r2SCAN run on Hg4TeSe3 (Pmn2_1), (120) face finished: surface energy = 0.13 J/m2
r2SCAN run on Ti4C3 (C2/m) finished: density = 4.68 g/cm³, energy above competing phases = 116 meV/atom, cohesive energy = 6.77 eV/atom, states at Fermi level = 0.37 per eV per atom